First-principles data

| crystal | space group | case | functional | remark | result |
|---|---|---|---|---|---|
| ordered Hf$_{0.5}$Ti$_{0.5}$Se$_{1.5}$Te$_{0.5}$ | #156 | Bi replacing Te, 1 in 4 | v2-sregTM | - | density of states within about 0.4 eV of the Fermi level 0.417 states/eV per atom |
| fluorite-type PtAl2 | Fm-3m | Hg substituting for Al, 1 in 16 | AM05 | - | density of states within about 0.4 eV of the Fermi level 0.382 states/eV per atom |
| Bi$_2$Zr$_6$Mg | #157 | neutral vacant Bi site, 27-atom cell | DFT-LDA | - | density of states within about 0.4 eV of the Fermi level 1.044 states/eV per atom |
| Sn$_2$CuAg$_5$ | #42 | - | OFR2 | - | density of states within about 0.4 eV of the Fermi level 0.275 states/eV per atom |
| Nb$_2$BaNaO$_6$ | #65 | neutral O interstitial, 30-atom cell | DFT (PBEsol) | - | density of states within about 0.4 eV of the Fermi level 0.108 states/eV per atom |
| WTaS$_3$Te | #1 | neutral W-on-S antisite defect (site 5 of 6), 24-atom cell | rVV10 | - | density of states within about 0.4 eV of the Fermi level 0.349 states/eV per atom |
| Ti5V3C2N2 | Cm | Si substituting for C (next to 3 Ti and 3 V), 1 in 4 | DFT (PBEsol) | - | density of states within about 0.4 eV of the Fermi level 0.658 states/eV per atom |
| Ru2ZnO6 | P42/mnm | Ir substituting for Ru, 1 in 8 | DFT (r2SCAN) | doubtful: the average over energy may be far from the value at the Fermi level itself, and can even change the other way | density of states within about 0.4 eV of the Fermi level 0.558 states/eV per atom |
| ZrCo$_2$Si$_2$ | #139 | In replacing Co, 1 in 10 | hybrid DFT (HSE06) | - | density of states within about 0.4 eV of the Fermi level 0.350 states/eV per atom |
| In$_5$PdSc | #123 | Zr replacing Sc, 1 in 4 | DFT (PBEsol) | - | density of states within about 0.4 eV of the Fermi level 0.414 states/eV per atom |
| antiperovskite AlLa$_3$N | - | Ge replacing Al, 1 in 8 | MS-PBEl | - | density of states within about 0.4 eV of the Fermi level 0.520 states/eV per atom |
| Au$_2$Pd$_2$Mo | #164 | neutral vacant Mo site, 35-atom cell | hybrid DFT (HSE06) | - | density of states within about 0.4 eV of the Fermi level 0.419 states/eV per atom |
| Ge$_2$Si$_{13}$C | #8 | P replacing Si (site 13 of 13), 1 in 39 | DFT (PBEsol) | - | density of states within about 0.4 eV of the Fermi level 0.087 states/eV per atom |
| CaSb$_3$ | #12 | neutral vacant Sb site (5-fold site), 32-atom cell | PBEsol+D3(BJ) | - | density of states within about 0.4 eV of the Fermi level 0.271 states/eV per atom |
| NiIr$_4$Ca$_2$P$_3$ | #115 | - | r2SCAN+rVV10 | - | density of states within about 0.4 eV of the Fermi level 0.513 states/eV per atom |
| Mg2RhAu | Fm-3m | neutral Rh-on-Mg antisite, 32-atom cell | DFT (r2SCAN) | - | density of states within about 0.4 eV of the Fermi level 0.484 states/eV per atom |
| Ga$_3$In$_3$PSb$_5$ | #25 | neutral Ga-on-Sb antisite defect (site 2 of 3), 24-atom cell | DFT (PBEsol) | - | density of states within about 0.4 eV of the Fermi level 0.264 states/eV per atom |
| Cd$_2$Ta$_8$C$_4$AsP | #44 | - | optPBE-vdW | - | density of states within about 0.4 eV of the Fermi level 0.324 states/eV per atom |
| In$_2$AlCu$_3$Y$_3$ | #38 | - | mBEEF | - | density of states within about 0.4 eV of the Fermi level 0.484 states/eV per atom |
| NbLi$_8$O$_6$ | #148 | N replacing O, 8.33% N | HSE12s | doubtful: the cells may differ in a second way, such as a distortion that only some of them made, so their differences needn't come from the stated change | density of states within about 0.4 eV of the Fermi level 0.090 states/eV per atom |
| Zr2FeAl3 | R-3m | Ta substituting for Zr, 1 in 8 | BEEF-vdW | - | density of states within about 0.4 eV of the Fermi level 0.908 states/eV per atom; spin polarisation near the Fermi level -5.91 %; net spin moment of the cell 7.235 μB; largest spin moment on one atom 2.021 μB |
| Pd$_8$YCaB$_2$ | #162 | - | TM | - | density of states within about 0.4 eV of the Fermi level 0.313 states/eV per atom |
| Pt$_3$Se$_4$ | #166 | I replacing Se (site 2 of 2), 1 in 16 | r2SCAN+rVV10 | - | density of states within about 0.4 eV of the Fermi level 0.310 states/eV per atom |
| MgCa$_2$Ba | #123 | - | BEEF-vdW | - | density of states within about 0.4 eV of the Fermi level 1.260 states/eV per atom |